| crystal | space group | case | functional | result |
|---|---|---|---|---|
| MgY3C | #221 | - | vdW-DF-cx | density of states within about 0.2 eV of the Fermi level 1.356 states/eV per atom |
| HfNbRuZn | #139 | +1.12% shear strain between [001] and [110] | WC | density of states within about 0.2 eV of the Fermi level 0.804 states/eV per atom |
| MgScAuPt | #99 | - | r2SCAN | density of states within about 0.2 eV of the Fermi level 0.423 states/eV per atom; mean Fermi velocity 7.293 10⁵ m/s; Drude plasma energy (mean over directions) 6.616 eV; Drude plasma energy (in the basal plane) 6.428 eV; Drude plasma energy (along c) 6.976 eV; resistivity times mean free path, ρλ (mean over directions) 9.632 10⁻¹⁶ Ω m² |
| Cd3IrAu2 | P4/mmm | on the lattice of Mg3IrAu2 | BEEF-vdW | density of states within about 0.2 eV of the Fermi level 0.278 states/eV per atom |
| TiRh2In | #123 | - | LDA | density of states within about 0.2 eV of the Fermi level 0.705 states/eV per atom; mean Fermi velocity 2.931 10⁵ m/s |
| Ti2VW | #225 | - | LDA | density of states within about 0.2 eV of the Fermi level 2.018 states/eV per atom; mean Fermi velocity 3.494 10⁵ m/s; largest spin moment on one atom 0.000 μB; spin polarisation near the Fermi level -6.86 % |
| Mo2VC2 | #166 | - | LDA | density of states within about 0.2 eV of the Fermi level 0.543 states/eV per atom |
| LaNiCuGa | #160 | -1.5% uniaxial strain along [1-100] | HSE06 | density of states within about 0.2 eV of the Fermi level 0.578 states/eV per atom; mean Fermi velocity 4.633 10⁵ m/s; energy relative to the unstrained cell 1.021 meV/atom; uniaxial stress, positive in tension -1.356 GPa |
| In2Au3Sb5 | #160 | - | MS-PBEl | density of states within about 0.2 eV of the Fermi level 0.583 states/eV per atom |
| Ta5As2P3 | #187 | - | r2SCAN | density of states within about 0.2 eV of the Fermi level 0.138 states/eV per atom |
| MgYCu2 | Fm-3m | - | r2SCAN | density of states within about 0.2 eV of the Fermi level 0.747 states/eV per atom; mean Fermi velocity 4.879 10⁵ m/s |
| NbPt3 | #221 | on the lattice of NbIr3 | r2SCAN-L | density of states within about 0.2 eV of the Fermi level 1.292 states/eV per atom; mean Fermi velocity 2.617 10⁵ m/s |